* bare AlN(10-10), surface Al atom (bonded to 3 N, and to Cl of the adsorbate; level with the adsorbate-free surface's top heavy atom; Al-N 1.79 to 1.90 Å, Al-adsorbate Cl 2.26 Å; one of 2 alike) beside the adsorbed product of the step TiCl4 → TiCl3* + Cl*, coverage 1.08 per nm²: HSE06 ΔSCF on r²SCAN+rVV10 geometries (remark: its lab check passed, but had no case like this; its calibration, in a metal, may not carry over; the product may have lower forms) core-level Al 2p3/2 binding energy (from the vacuum level of the adsorbate-free surface, calibrated to one measured line) 77.80 eV
* am-Al₂O₃ with a surface F concentration of 7.2 at./nm², surface Al atom (bonded to 4 O and F, and to F of the adsorbate; 3.2 Å below the adsorbate-free surface's top heavy atom) beside reacted F2 (split into 2 × F (on Al)), adsorbed at a surface density of 0.90 × 10¹⁴ per cm²: r²SCAN ΔSCF on r²SCAN+rVV10 geometries (remark: its lab check passed, but had no case like this; one small patch, and a learned potential made the glass; the surface is metastable, as it has a lower form; its calibration, in a metal, may not carry over; other products may be lower) core-level Al 2p3/2 binding energy (from the vacuum level of the adsorbate-free surface, calibrated to one measured line) 80.97 eV